DFT results

## monoclinic SnGe7Se3Te5 in #6, neutral V_Ge (site 4 of 7), supercell of 32 atoms
DFT-r2SCAN results
mean outward NN displacement Δr around the defect: 0.046 Å
maximum host-atom displacement: 0.370 Å

## rhombohedral LaNiAl4Ge2 in #166, (10-10)-oriented surface, 5.9 Å thick
DFT-r2SCAN results
theoretical bandgap energy: 0.00 eV

## cubic IrAsTe in #198, Sb_As, site fraction 1/8
DFT-PBEsol results
theoretical widest gap in the density of states around E_F: 0.679 eV
theoretical energy of the lowest unoccupied state relative to the highest occupied state: 0.679 eV

## tetragonal Mg5Se4Te in #119
DFT-HSE06 results
E_f: -1.33 eV per atom